First-principles data

According to r2SCAN linear response, Monte Carlo, Mn3S2Se (I4/mmm, no. 139) (transition: Néel) has a Néel temperature by linear response of 151 K.
According to r2SCAN linear response, Monte Carlo, alpha-manganese sulfide (transition: Néel) has a Néel temperature by linear response of 182 K. In experiments on it, the Néel temperature is 165 K (alabandite).